When Mg2RuH4 in Cmcm (temperature: 600, bands: hse06, doping: 20) is calculated with Boltzmann transport at a constant relaxation time (r²SCAN's bands fitted to HSE06's, with spin-orbit coupling), the Seebeck coefficient with 10²⁰ electrons per cm³ at 600 K from the bands alone is -237 μV/K, the conductivity mass with 10²⁰ electrons per cm³ at 600 K is 0.85 mₑ, the complexity factor with 10²⁰ electrons per cm³ at 600 K is 2.1, the peak power factor with electrons at 600 K for 10 fs is 23.7 μW/(cm K²), the peak power factor with electrons at 600 K for 10 fs along the best axis is 28.8 μW/(cm K²) and the ratio of the best axis's peak power factor with electrons at 600 K to the worst axis's at that doping is 1.4.
We ran Boltzmann transport at a constant relaxation time (r²SCAN's bands fitted to HSE06's, with spin-orbit coupling) on KH in Fm-3m (temperature: 600, bands: hse06, doping: 20) and found that its Seebeck coefficient with 10²⁰ electrons per cm³ at 600 K from the bands alone is -236 μV/K, its conductivity mass with 10²⁰ electrons per cm³ at 600 K is 0.53 mₑ, its complexity factor with 10²⁰ electrons per cm³ at 600 K is 4.2, its peak power factor with electrons at 600 K for 10 fs is 36.9 μW/(cm K²), its peak power factor with electrons at 600 K for 10 fs along the best axis is 36.9 μW/(cm K²) and its ratio of the best axis's peak power factor with electrons at 600 K to the worst axis's at that doping is 1.0.
We ran a constant relaxation time in r²SCAN with spin-orbit coupling on SrMgAsH in P3m1 (temperature: 600, doping: 20) and found that its Seebeck coefficient with 10²⁰ electrons per cm³ at 600 K from the bands alone is -234 μV/K and its Seebeck coefficient with 10²⁰ holes per cm³ at 600 K from the bands alone is 141 μV/K.
We ran a constant relaxation time in r²SCAN with spin-orbit coupling on LiBaP in P6_3/mmc (temperature: 600, doping: 20) and found that its Seebeck coefficient with 10²⁰ electrons per cm³ at 600 K from the bands alone is -244 μV/K and its Seebeck coefficient with 10²⁰ holes per cm³ at 600 K from the bands alone is 217 μV/K.
We ran Boltzmann transport at a constant relaxation time (r²SCAN's bands fitted to HSE06's, with spin-orbit coupling) on BiTeI in Pnma (temperature: 600, bands: hse06, doping: 20) and found that its Seebeck coefficient with 10²⁰ electrons per cm³ at 600 K from the bands alone is -197 μV/K, its conductivity mass with 10²⁰ electrons per cm³ at 600 K is 0.79 mₑ, its complexity factor with 10²⁰ electrons per cm³ at 600 K is 1.4, its peak power factor with electrons at 600 K for 10 fs is 14.1 μW/(cm K²), its peak power factor with electrons at 600 K for 10 fs along the best axis is 31.9 μW/(cm K²) and its ratio of the best axis's peak power factor with electrons at 600 K to the worst axis's at that doping is 8.5.
We ran Boltzmann transport at a constant relaxation time (r²SCAN's bands fitted to HSE06's, with spin-orbit coupling) on K3Ag3As2 in R-3m (temperature: 600, bands: hse06, doping: 20) and found that its Seebeck coefficient with 10²⁰ electrons per cm³ at 600 K from the bands alone is -161 μV/K, its conductivity mass with 10²⁰ electrons per cm³ at 600 K is 0.36 mₑ, its complexity factor with 10²⁰ electrons per cm³ at 600 K is 2.9, its peak power factor with electrons at 600 K for 10 fs is 31.3 μW/(cm K²), its peak power factor with electrons at 600 K for 10 fs along the best axis is 39.1 μW/(cm K²) and its ratio of the best axis's peak power factor with electrons at 600 K to the worst axis's at that doping is 2.4.
We ran a constant relaxation time in r²SCAN with spin-orbit coupling on stannite Cu2ZnSnS4 (temperature: 600, doping: 20) and found that its Seebeck coefficient with 10²⁰ electrons per cm³ at 600 K from the bands alone is -92 μV/K and its Seebeck coefficient with 10²⁰ holes per cm³ at 600 K from the bands alone is 288 μV/K.
We ran Boltzmann transport at a constant relaxation time (r²SCAN's bands fitted to HSE06's, with spin-orbit coupling) on rock-salt PbTe in Fm-3m (temperature: 600, bands: hse06, doping: 20) and found that its Seebeck coefficient with 10²⁰ electrons per cm³ at 600 K from the bands alone is -82 μV/K, its conductivity mass with 10²⁰ electrons per cm³ at 600 K is 0.12 mₑ, its complexity factor with 10²⁰ electrons per cm³ at 600 K is 4.1, its peak power factor with electrons at 600 K for 10 fs is 15.1 μW/(cm K²), its peak power factor with electrons at 600 K for 10 fs along the best axis is 15.1 μW/(cm K²) and its ratio of the best axis's peak power factor with electrons at 600 K to the worst axis's at that doping is 1.0.
When Li4SrSb2 in P6_3/mmc (temperature: 600, bands: hse06, doping: 20) is calculated with Boltzmann transport at a constant relaxation time (r²SCAN's bands fitted to HSE06's, with spin-orbit coupling), the Seebeck coefficient with 10²⁰ electrons per cm³ at 600 K from the bands alone is -262 μV/K, the conductivity mass with 10²⁰ electrons per cm³ at 600 K is 0.67 mₑ, the complexity factor with 10²⁰ electrons per cm³ at 600 K is 4.2, the peak power factor with electrons at 600 K for 10 fs is 35.9 μW/(cm K²), the peak power factor with electrons at 600 K for 10 fs along the best axis is 60.8 μW/(cm K²) and the ratio of the best axis's peak power factor with electrons at 600 K to the worst axis's at that doping is 2.6.
When Li4BaSb2 in P6_3/mmc (temperature: 600, bands: hse06, doping: 20) is calculated with Boltzmann transport at a constant relaxation time (r²SCAN's bands fitted to HSE06's, with spin-orbit coupling), the Seebeck coefficient with 10²⁰ electrons per cm³ at 600 K from the bands alone is -227 μV/K, the conductivity mass with 10²⁰ electrons per cm³ at 600 K is 0.66 mₑ, the complexity factor with 10²⁰ electrons per cm³ at 600 K is 2.8, the peak power factor with electrons at 600 K for 10 fs is 24.7 μW/(cm K²), the peak power factor with electrons at 600 K for 10 fs along the best axis is 35.7 μW/(cm K²) and the ratio of the best axis's peak power factor with electrons at 600 K to the worst axis's at that doping is 1.9.
We ran Boltzmann transport at a constant relaxation time (r²SCAN's bands fitted to HSE06's, with spin-orbit coupling) on orthorhombic PbBr2 (temperature: 600, bands: hse06, doping: 20) and found that its Seebeck coefficient with 10²⁰ electrons per cm³ at 600 K from the bands alone is -361 μV/K, its conductivity mass with 10²⁰ electrons per cm³ at 600 K is 3.18 mₑ, its complexity factor with 10²⁰ electrons per cm³ at 600 K is 1.3, its peak power factor with electrons at 600 K for 10 fs is 23.8 μW/(cm K²), its peak power factor with electrons at 600 K for 10 fs along the best axis is 42.4 μW/(cm K²) and its ratio of the best axis's peak power factor with electrons at 600 K to the worst axis's at that doping is 3.4.
We ran Boltzmann transport at a constant relaxation time (r²SCAN's bands fitted to HSE06's, with spin-orbit coupling) on K3Cu3As2 in R-3m (temperature: 600, bands: hse06, doping: 20) and found that its Seebeck coefficient with 10²⁰ electrons per cm³ at 600 K from the bands alone is -229 μV/K, its conductivity mass with 10²⁰ electrons per cm³ at 600 K is 0.44 mₑ, its complexity factor with 10²⁰ electrons per cm³ at 600 K is 5.2, its peak power factor with electrons at 600 K for 10 fs is 41.6 μW/(cm K²), its peak power factor with electrons at 600 K for 10 fs along the best axis is 51.9 μW/(cm K²) and its ratio of the best axis's peak power factor with electrons at 600 K to the worst axis's at that doping is 2.5.
We ran Boltzmann transport at a constant relaxation time (r²SCAN's bands fitted to HSE06's, with spin-orbit coupling) on TlScTe2 in R-3m (temperature: 600, bands: hse06, doping: 20) and found that its Seebeck coefficient with 10²⁰ electrons per cm³ at 600 K from the bands alone is -311 μV/K, its conductivity mass with 10²⁰ electrons per cm³ at 600 K is 0.80 mₑ, its complexity factor with 10²⁰ electrons per cm³ at 600 K is 5.8, its peak power factor with electrons at 600 K for 10 fs is 52.0 μW/(cm K²), its peak power factor with electrons at 600 K for 10 fs along the best axis is 75.6 μW/(cm K²) and its ratio of the best axis's peak power factor with electrons at 600 K to the worst axis's at that doping is 15.8.
We ran Boltzmann transport at a constant relaxation time (r²SCAN's bands fitted to HSE06's, with spin-orbit coupling) on SrCuSb in P63/mmc (temperature: 600, bands: hse06, doping: 20) and found that its Seebeck coefficient with 10²⁰ electrons per cm³ at 600 K from the bands alone is -320 μV/K, its conductivity mass with 10²⁰ electrons per cm³ at 600 K is 0.78 mₑ, its complexity factor with 10²⁰ electrons per cm³ at 600 K is 7.3, its peak power factor with electrons at 600 K for 10 fs is 79.5 μW/(cm K²), its peak power factor with electrons at 600 K for 10 fs along the best axis is 98.2 μW/(cm K²) and its ratio of the best axis's peak power factor with electrons at 600 K to the worst axis's at that doping is 2.3.
When β-CdUO4 (temperature: 600, doping: 20) is calculated with a constant relaxation time in r²SCAN with spin-orbit coupling, the Seebeck coefficient with 10²⁰ electrons per cm³ at 600 K from the bands alone is -432 μV/K and the Seebeck coefficient with 10²⁰ holes per cm³ at 600 K from the bands alone is 424 μV/K.
We ran a constant relaxation time in r²SCAN with spin-orbit coupling on SrAlSiH in P3m1 (temperature: 600, doping: 20) and found that its Seebeck coefficient with 10²⁰ electrons per cm³ at 600 K from the bands alone is -224 μV/K and its Seebeck coefficient with 10²⁰ holes per cm³ at 600 K from the bands alone is 185 μV/K.
We ran a constant relaxation time in r²SCAN with spin-orbit coupling on Hg2O in P-1 (temperature: 600, doping: 20) and found that its Seebeck coefficient with 10²⁰ electrons per cm³ at 600 K from the bands alone is -134 μV/K and its Seebeck coefficient with 10²⁰ holes per cm³ at 600 K from the bands alone is 330 μV/K.
We ran Boltzmann transport at a constant relaxation time (r²SCAN's bands fitted to HSE06's, with spin-orbit coupling) on LiH in P42/mnm (temperature: 600, bands: hse06, doping: 20) and found that its Seebeck coefficient with 10²⁰ electrons per cm³ at 600 K from the bands alone is -121 μV/K, its conductivity mass with 10²⁰ electrons per cm³ at 600 K is 0.46 mₑ, its complexity factor with 10²⁰ electrons per cm³ at 600 K is 1.1, its peak power factor with electrons at 600 K for 10 fs is 8.9 μW/(cm K²), its peak power factor with electrons at 600 K for 10 fs along the best axis is 11.1 μW/(cm K²) and its ratio of the best axis's peak power factor with electrons at 600 K to the worst axis's at that doping is 2.5.
We ran a constant relaxation time in r²SCAN with spin-orbit coupling on chalcopyrite CuBSe2 (temperature: 600, doping: 20) and found that its Seebeck coefficient with 10²⁰ electrons per cm³ at 600 K from the bands alone is -185 μV/K and its Seebeck coefficient with 10²⁰ holes per cm³ at 600 K from the bands alone is 224 μV/K.
When InGeTe in R-3m (temperature: 600, doping: 20) is calculated with a constant relaxation time in r²SCAN with spin-orbit coupling, the Seebeck coefficient with 10²⁰ electrons per cm³ at 600 K from the bands alone is -39 μV/K and the Seebeck coefficient with 10²⁰ holes per cm³ at 600 K from the bands alone is 79 μV/K.
When Rb2KAu3As2 in R-3m (temperature: 600, bands: hse06, doping: 20) is calculated with Boltzmann transport at a constant relaxation time (r²SCAN's bands fitted to HSE06's, with spin-orbit coupling), the Seebeck coefficient with 10²⁰ electrons per cm³ at 600 K from the bands alone is -142 μV/K, the conductivity mass with 10²⁰ electrons per cm³ at 600 K is 0.42 mₑ, the complexity factor with 10²⁰ electrons per cm³ at 600 K is 1.7, the peak power factor with electrons at 600 K for 10 fs is 28.8 μW/(cm K²), the peak power factor with electrons at 600 K for 10 fs along the best axis is 31.5 μW/(cm K²) and the ratio of the best axis's peak power factor with electrons at 600 K to the worst axis's at that doping is 1.8.